Simulation summary

With evGW0@PBEsol, we obtain for SnPtS2Se2 in Pm (using the TiPtS2Se2 cell parameters) a calculated E_gap of 0.90 eV.

Calculations on AgAlHBr3 in P1 with DD-r2SCANH yield a calculated E_gap of 6.66 eV.

Calculations on CdZrN2 in I41/amd (on the lattice of MgZrN2) with HSE yield a calculated E_gap of 1.19 eV.

Calculations on In4GaB2P7 in Imm2 ((010) biaxial strain, ε∥ = +3%, ε⊥ = 0) with BLYP+D3(BJ) yield a calculated E_gap of 0.46 eV.

With LDA, we obtain for BiNi8CuSn2 in P3m1 a calculated E_gap of 0.00 eV.

With PBEsol0, we obtain for Mg3HgZn2S6 in Cm a calculated E_gap of 3.51 eV.

Calculations on Si2CO6 in C2 (under biaxial strain of +1.5% in the (001) plane) with GW (G0W0 from PBEsol) yield a calculated E_gap of 9.10 eV.

Calculations on ordered MgSn0.75Ge0.25As2 in P1 with GGA-PBEsol yield a calculated E_gap of 0.60 eV.

With AK13, we obtain for Cu2CoCrO4 in P-3m1 (spin-parallel state) a calculated E_gap of 1.12 eV.

With r²SCAN, we obtain for Sn3Cd3Se5Te in P4mm (on the lattice of Sn3Ge3Se5Te) a calculated E_gap of 0.00 eV.

Calculations on K3BiAs6Se12 in P-3 with HSE yield a calculated E_gap of 2.15 eV.

Calculations on SnPt4S7Se3 in P3m1 (at 3 GPa) with rev-vdW-DF2 yield a calculated E_gap of 0.00 eV.